Mg2Ga5Al2 [P-1] by DFT (r2SCAN) -> elastic constant C15 1.0 GPa, elastic constant C16 0.4 GPa
Fe7Zn [I4/mmm] by DFT (r2SCAN) -> elastic constant C12 66.8 GPa, elastic constant C66 21.7 GPa
V2Ga2Al7 [C2/m] by DFT (r2SCAN) -> elastic constant C46 0.2 GPa
Nb5W4Mn [P4/mmm] by DFT (r2SCAN) -> elastic constant C44 44.6 GPa
W2Co3Si Laves phase by DFT (r2SCAN) -> elastic constant C13 184 GPa
Sc2AgSn [Fm-3m] by DFT (r2SCAN) (remark: elastically unstable) -> elastic constant C11 76.6 GPa, elastic constant C12 83.0 GPa, elastic constant C44 53.4 GPa
TiV6W5 [Immm] by DFT (r2SCAN) -> elastic constant C44 41.6 GPa
Li2NbO3 [P-1] by DFT (r2SCAN) -> elastic constant C11 266 GPa, elastic constant C12 93.7 GPa, elastic constant C13 82.7 GPa, elastic constant C22 302 GPa, elastic constant C23 65.7 GPa, elastic constant C33 238 GPa
Ba6MgIn [I4/mmm] by DFT (r2SCAN) -> elastic constant C66 5.0 GPa
TaV5S2 [Immm] by DFT (r2SCAN) -> elastic constant C13 63.2 GPa
CsMo6Se7 [R-3] by DFT (r2SCAN) -> elastic constant C15 -3.7 GPa
Zr4CuGa [P4/mcc] by DFT (r2SCAN) -> elastic constant C66 6.9 GPa